perovskite CuKF₃ [I4/mcm, No. 140] by HSE06+D3 => NAC-corrected ω_max at Γ 565 cm-1